At the PBE level, monoclinic indium chromium bromide (InCrBr<sub>3</sub>) (P2<sub>1</sub>/c) (remark: doubtful: it includes the strain energy of another functional's geometry) shows a ΔE<sub>f</sub> of -0.72 eV/atom.
At the PBE level, MoTeO4 (Cmmm) (remark: doubtful: it includes the strain energy of another functional's geometry) shows a ΔE<sub>f</sub> of -1.23 eV/atom.
At the r2SCAN+rVV10 level, MoWO6 (P4mm) (remark: doubtful: it includes the strain energy of another functional's geometry) shows a ΔE<sub>f</sub> of -2.19 eV/atom.
At the r²SCAN level, rhombohedral Sn<sub>4</sub>SiGe<sub>5</sub> (R3m) shows a ΔE<sub>f</sub> of 0.11 eV/atom.
According to MACE-MPA-0 (machine-learned potential), tetragonal strontium aluminum zirconium oxide (SrAl<sub>2</sub>ZrO<sub>6</sub>) (P4/mmm) has a ΔE<sub>f</sub> of -3.04 eV/atom.
At the LDA level, monoclinic AsSbSeTe<sub>2</sub> (C2/m) shows a ΔE<sub>f</sub> of -0.11 eV/atom.
At the rSCAN level, tetragonal NbNi<sub>9</sub>In<sub>2</sub> intermetallic (P4/mmm) (remark: doubtful: it includes the strain energy of another functional's geometry) shows a ΔE<sub>f</sub> of -0.16 eV/atom.
According to PBEsol, cubic yttrium iron aluminum oxide (Y<sub>2</sub>FeAlO<sub>6</sub>) (Fm-3m) (remark: doubtful: it includes the strain energy of another functional's geometry) has a ΔE<sub>f</sub> of -2.80 eV/atom.